Simulation summary

Ra2PoBr2 (space group P-3m1) by r2SCAN + spin-orbit coupling => magnitude of the valence-band spin splitting 0.00 meV, coefficient α of the SOC-induced valence-band spin splitting 0.00 eV Å, conduction-band spin splitting Δc 0.00 meV, conduction-band spin-splitting constant α 0.00 eV Å
CaSn3S4 (space group Pm) by r2SCAN + spin-orbit coupling => magnitude of the valence-band spin splitting 9 meV, conduction-band spin splitting Δc 64 meV
β-metaboric acid by r2SCAN + spin-orbit coupling => magnitude of the valence-band spin splitting 0.00 meV, coefficient α of the SOC-induced valence-band spin splitting 0.00 eV Å, conduction-band spin splitting Δc 0.00 meV, conduction-band spin-splitting constant α 0.00 eV Å
Na2Sr3Cl8 (space group C2/m) by r2SCAN + spin-orbit coupling => magnitude of the valence-band spin splitting 0.00 meV, coefficient α of the SOC-induced valence-band spin splitting 0.00 eV Å, conduction-band spin splitting Δc 0.00 meV, conduction-band spin-splitting constant α 0.00 eV Å